| Compound | Symmetry | Case | Theory | Remark | Result |
|---|---|---|---|---|---|
| beta-gallium(III) oxide | - | n-type carriers | r2SCAN + spin-orbit coupling | - | Seebeck coefficient at 600 K (doping 1e+18 per cm³) -412 μV/K; Seebeck coefficient at 600 K (doping 1e+19 per cm³) -221 μV/K; Seebeck coefficient at 600 K (doping 1e+20 per cm³) -74 μV/K |
| TlPd3O4 | Fm-3m | electrons | HSE06 + spin-orbit coupling | - | Seebeck coefficient at 600 K (doping 1e+18 per cm³) -523 μV/K; Seebeck coefficient at 600 K (doping 1e+19 per cm³) -328 μV/K; Seebeck coefficient at 600 K (doping 1e+20 per cm³) -150 μV/K; Seebeck coefficient at 600 K (doping 1e+21 per cm³) -42 μV/K |
| Cs<sub>2</sub>AgNbS<sub>4</sub> | Fddd, orthorhombic | mobile holes (h⁺) | r2SCAN + spin-orbit coupling | - | Seebeck coefficient at 600 K (doping 1e+18 per cm³) 756 μV/K; Seebeck coefficient at 600 K (doping 1e+19 per cm³) 557 μV/K; Seebeck coefficient at 600 K (doping 1e+20 per cm³) 359 μV/K; Seebeck coefficient at 600 K (doping 1e+21 per cm³) 162 μV/K |
| Ag<sub>3</sub>VSe<sub>3</sub>S | R3m, rhombohedral | mobile holes (h⁺) | HSE06 + spin-orbit coupling | - | Seebeck coefficient at 600 K (doping 1e+18 per cm³) 626 μV/K; Seebeck coefficient at 600 K (doping 1e+19 per cm³) 431 μV/K; Seebeck coefficient at 600 K (doping 1e+20 per cm³) 257 μV/K; Seebeck coefficient at 600 K (doping 1e+21 per cm³) 111 μV/K |
| Pd<sub>3</sub>PtS<sub>4</sub> | P4<sub>2</sub>/m, tetragonal | mobile holes (h⁺) | r2SCAN + spin-orbit coupling | The undoped crystal's own electrons and holes change the coefficient by 10 μV/K or more up to 10¹⁹ per cm³ at 300 K, up to 10²⁰ at 600 K and up to 10²⁰ at 900 K, and the second set's often at heavier doping and lower temperature too. Those values, of which some even have their sign reversed, hang on the gap, and on giving electrons and holes the same relaxation time. r2SCAN usually makes a gap too narrow. HSE06 gives these bands a gap of 0.76 eV | Seebeck coefficient at 600 K (doping 1e+18 per cm³) -11 μV/K; Seebeck coefficient at 600 K (doping 1e+19 per cm³) 12 μV/K; Seebeck coefficient at 600 K (doping 1e+20 per cm³) 162 μV/K; Seebeck coefficient at 600 K (doping 1e+21 per cm³) 89 μV/K |
| MgAl<sub>2</sub>Te<sub>3</sub>Se | P1, triclinic | mobile holes (h⁺) | HSE06 + spin-orbit coupling | - | Seebeck coefficient at 600 K (doping 1e+18 per cm³) 659 μV/K; Seebeck coefficient at 600 K (doping 1e+19 per cm³) 462 μV/K; Seebeck coefficient at 600 K (doping 1e+20 per cm³) 276 μV/K; Seebeck coefficient at 600 K (doping 1e+21 per cm³) 125 μV/K |
| HgZnSeS | R3m, rhombohedral | mobile holes (h⁺) | r2SCAN + spin-orbit coupling | The undoped crystal's own electrons and holes change the coefficient by 10 μV/K or more up to 10¹⁸ per cm³ at 600 K and up to 10¹⁹ at 900 K, and the second set's often at heavier doping and lower temperature too. Those values hang on the gap, and on giving electrons and holes the same relaxation time. r2SCAN usually makes a gap too narrow. HSE06 gives these bands a gap of 1.18 eV | Seebeck coefficient at 600 K (doping 1e+18 per cm³) 623 μV/K; Seebeck coefficient at 600 K (doping 1e+19 per cm³) 440 μV/K; Seebeck coefficient at 600 K (doping 1e+20 per cm³) 251 μV/K; Seebeck coefficient at 600 K (doping 1e+21 per cm³) 105 μV/K |
| K<sub>2</sub>PtAs<sub>2</sub> | Cmcm, orthorhombic | n-type carriers | r2SCAN + spin-orbit coupling | The undoped crystal's own electrons and holes change the coefficient by 10 μV/K or more up to 10¹⁸ per cm³ at 300 K, up to 10²⁰ at 600 K and up to 10²⁰ at 900 K, and the second set's often at heavier doping and lower temperature too. Those values, of which some even have their sign reversed, hang on the gap, and on giving electrons and holes the same relaxation time. r2SCAN usually makes a gap too narrow. HSE06 gives these bands a gap of 0.86 eV | Seebeck coefficient at 600 K (doping 1e+18 per cm³) 35 μV/K; Seebeck coefficient at 600 K (doping 1e+19 per cm³) -77 μV/K; Seebeck coefficient at 600 K (doping 1e+20 per cm³) -298 μV/K; Seebeck coefficient at 600 K (doping 1e+21 per cm³) -127 μV/K |